First-principles data

1. *CHCH<sub>2</sub>CHC → *CCH<sub>2</sub>CHC + *H over Ir(211): RPBE//rev-vdW-DF2 (remark: not checked against measurements) ΔE of reaction with adsorbates at infinite separation -0.59 eV
2. dissociation of adsorbed CH<sub>2</sub>N into HCN* and H* on Si-terminated TaSi<sub>2</sub>(10-12): optB88-vdW//rev-vdW-DF2 (remark: not checked against measurements; the surface itself rearranges) ΔE of reaction with adsorbates at infinite separation 0.33 eV
3. SiFI* → SiI* + F* step on the Ni-terminated δ-Ni<sub>2</sub>Si(100) slab (axes b < a < c): rev-vdW-DF2 (remark: not checked against measurements; an adsorbate has partly split; a bond is so stretched that an adsorbate may be little more than its pieces) ΔE of reaction with adsorbates at infinite separation 0.79 eV
4. hydroxylated α-Al2O3(0001), with 15.3 bridging OH per nm², reaction O-H* + HfCl4 → O-HfCl3* + HCl (first ligand exchange), 1.37 nm² cell: rev-vdW-DF2//r2SCAN+rVV10 (remark: not checked against measurements; other bonds change too) overall reaction energy, from separated reactants to separated products -1.54 eV, reaction energy to the adsorbed product state, referenced to the separated reactants, before desorption -2.23 eV, ΔE<sub>des</sub> of the gaseous product 0.68 eV
5. dissociation of adsorbed SiH<sub>3</sub>SiH<sub>2</sub>SiH<sub>2</sub> into adsorbed SiH<sub>3</sub>SiH<sub>2</sub> and adsorbed SiH<sub>2</sub> on the Ru/Si-terminated (110) surface of CsCl-type RuSi: optB88-vdW//rev-vdW-DF2 (remark: not checked against measurements; an adsorbate has partly split; a bond is so stretched that an adsorbate may be little more than its pieces) ΔE of reaction with adsorbates at infinite separation 0.10 eV
6. dissociation of adsorbed CO<sub>2</sub> into CO* and O* on Al-terminated Al<sub>3</sub>Ti(110): rev-vdW-DF2 (remark: not checked against measurements) ΔE of reaction with adsorbates at infinite separation -1.52 eV
7. elementary step *Ti(NH)Br<sub>4</sub> → *Ti(HBr)NBr<sub>3</sub> on the N/Ti-terminated (100) surface of TiN: rev-vdW-DF2 (remark: this method puts whole depositions too far uphill) ΔE of reaction with adsorbates at infinite separation 1.39 eV
8. IrH* + H* → Ir* + H<sub>2</sub>* on the Si-terminated IrSi(011) surface (lattice parameters b < a < c): RPBE//rev-vdW-DF2 (remark: this method puts whole depositions too far uphill) ΔE of reaction with adsorbates at infinite separation 0.73 eV
9. amorphous HfO<sub>2</sub> with 6.7 OH/nm², reaction O-H* + Ru(EtCp)2 → O-Ru(EtCp)* + EtCpH (Ru(EtCp)2 = bis(ethylcyclopentadienyl)ruthenium) at a full inhibitor layer of 3-hexyne (bound by hexyne + H* → C6H11*; 2.5 per nm²), in-plane cell area 1.19 nm²: r2SCAN+rVV10 (remark: not checked against measurements; one patch of a glass that a learned potential made) energy of the separated products relative to the separated reactants 1.69 eV
10. reaction Mo(N(CH3)2)2(NH3)* → Mo(N(CH3)2)2(NH2)* + H* on Mo/N-terminated β-Mo2N(001): r2SCAN+rVV10//rev-vdW-DF2 (remark: this method puts whole depositions too far uphill) ΔE of reaction with adsorbates at infinite separation -0.09 eV
11. the reaction CH2CO* → CH2* + CO* on Rh(211): r2SCAN+rVV10//rev-vdW-DF2 (remark: not checked against measurements; the slab's lower magnetic state isn't used) ΔE of reaction with adsorbates at infinite separation -0.59 eV
12. conversion of adsorbed NiCl<sub>2</sub> and adsorbed hydrogen into adsorbed NiCl and adsorbed HCl on Ni/Si-terminated NiSi(111): r2SCAN+rVV10//rev-vdW-DF2 (remark: this method puts whole depositions too far uphill) ΔE of reaction with adsorbates at infinite separation 1.37 eV
13. reaction AlH2(N(CH3)2)* → AlH2* + N(CH3)2* on Al-terminated γ-TiAl(110): optB88-vdW//rev-vdW-DF2 (remark: this method puts whole depositions too far uphill) ΔE of reaction with adsorbates at infinite separation 0.35 eV
14. reaction Ru(dmpd)* + O* → Ru(CH3C(CH2)CHC(CH2)CH2)* + OH* on Ru(10-15), dmpd: 2,4-dimethylpentadienyl: r2SCAN+rVV10//rev-vdW-DF2 (remark: this method puts whole depositions too far uphill) ΔE of reaction with adsorbates at infinite separation 0.16 eV
15. amorphous Ta<sub>2</sub>O<sub>5</sub> with 4.7 OH/nm², reaction O-[C4H12NSi]* + HfCl4 → O-HfCl3* + [C4H12NSi]Cl at a full inhibitor layer of bis(dimethylamino)dimethylsilane (bound by SiMe2(NMe2)2 + H* → SiC4H12N* + C2H7N; 3.1 per nm²), less one molecule per cell,, in-plane cell area 1.27 nm²: optB88-vdW//r2SCAN+rVV10 (remark: not checked against measurements; one patch of a glass that a learned potential made; other bonds change too; the slab has a lower form) energy of the separated products relative to the separated reactants -0.67 eV
16. H atom transfer from adsorbed SiHCl<sub>3</sub> to the Si-terminated C54-TiSi<sub>2</sub>(111) surface, leaving SiCl<sub>3</sub>*: rev-vdW-DF2 (remark: not checked against measurements; an adsorbed state has a lower form, perhaps behind a barrier; a pose with a barely broken bond is lower) ΔE of reaction with adsorbates at infinite separation -0.73 eV